Computed values

C16H16BeN2O3 (No. 2) / r2SCAN+rVV10 / per-atom electron population of the occupied O(2p) states: 4.8 / centroid of the occupied O 2p PDOS (E_VBM = 0): -3.91 eV
zirconium niobium chloride ZrNb6Cl18 (No. 148) / r2SCAN+rVV10 / theoretical energy gap: 0.88 eV